Computed values

Calculations on gaseous SnH3(NiPr2)⁻ (doublet, anion of: (diisopropylamido)trihydridotin) with ωB97X-D3(BJ) (remark: the ion is at best metastable) yield a largest angle subtended at Sn by H and N of 167 deg.
With ωB97X-D3(BJ), we obtain for gaseous SnH3(NMe2) (name: (dimethylamido)trihydridotin) a largest angle subtended at Sn by H and N of 111 deg.